Q: What does LC-ωPBE-D3(BJ)/SMD//B3LYP-D4 give for Si–Ge bond oxidation in Si(OH)3-Ge(GeH3)3 (SiGe model cluster) by aqueous HO2⁻ (3 additional explicit water molecules, 1 M etchant, stepwise oxidation) (remark: this method missed its lab check; a structure keeps a stray imaginary mode)?
A: The free energy of the pre-reaction complex with respect to the isolated reactants at 25 °C is -17.2 kJ/mol.